Simulation summary

Nb substituting for W in an isolated 2H-WS2 monolayer biaxially stretched by 4%; HSE06 (remark: a lower bound, as the guest's own compounds aren't counted; not checked against measurements); E^f(q = 0) at the W-rich limit, Nb chemical potential set by bulk bcc Nb -1.22 eV; E^f(q = 0) at the S-rich limit, Nb chemical potential set by bulk bcc Nb -3.80 eV